We ran DFT (PBE) on SrAg4CdO4 [C2] and found that its effective mass of electrons is 0.50 m₀.
We ran DFT (PBEsol) on M'-yttrium tantalate [#13] (+1.2% biaxial strain in the (001) plane) and found that its effective mass of electrons is 1.66 m₀.
We ran GFN1-xTB (tight binding) on ordered WS0.5Se1.5 [#12] (+1.5% shear strain between [010] and [100]) (remark: doubtful) and found that its effective mass of electrons is 0.61 m₀.
We ran SCAN on pyrochlore lanthanum zirconate (-1.6% uniaxial strain along [001]) and found that its effective mass of electrons is 1.04 m₀.